Task: estimate the PBEsol result for CdHgSSe (R3m) (ε_biax = -3% in the (0001) plane).
Answer: strain energy Es 14.41 meV per atom and average in-plane normal stress (+ tensile, − compressive) -2.781 GPa

Q: What does SevenNet-0 (machine-learned potential) give for tetragonal BaO3Ti (P4mm) (uniaxial strain ε = -1.5% along [001])?
A: The strain energy Es is 0.497 meV per atom and the uniaxial tensile stress (negative in compression) is -0.786 GPa.

Q: What does PET-OMat-S (machine-learned potential) give for AuCuSn2 (P-6m2) (uniaxial strain ε = -3% along [1-100])?
A: The strain energy Es is 3.069 meV per atom and the uniaxial tensile stress (negative in compression) is -1.591 GPa.

Q: What does PET-OMAD-S (machine-learned potential) give for Pb2AlNbO6 (P4/mmm) (+1% biaxial strain in the (100) plane)?
A: The strain energy Es is 2.504 meV per atom and the average in-plane normal stress (+ tensile, − compressive) is 3.249 GPa.

Task: estimate the PET-OMat-S (machine-learned potential) result for CCrNTi (R3m) (ε_biax = +2% in the (0001) plane) (remark: not the ground state).
Answer: strain energy Es 11.45 meV per atom and average in-plane normal stress (+ tensile, − compressive) 9.951 GPa

Q: What does PW91 give for HfSe2SnTe2 (C2) (uniaxial strain ε = +1.5% along [100])?
A: The strain energy Es is 0.145 meV per atom and the uniaxial tensile stress (negative in compression) is 0.134 GPa.

Task: estimate the MACE-MPA-0 (machine-learned potential) result for YAlO3 (R-3c) (+1% biaxial strain in the (0001) plane, other dimensions held).
Answer: strain energy Es 3.284 meV per atom and average in-plane normal stress (+ tensile, − compressive) 4.973 GPa

Q: What does PET-OMAD-S (machine-learned potential) give for Hf4N5Zr (Immm) (ε_biax = +0.5% in the (001) plane)?
A: The strain energy Es is 0.939 meV per atom and the average in-plane normal stress (+ tensile, − compressive) is 2.603 GPa.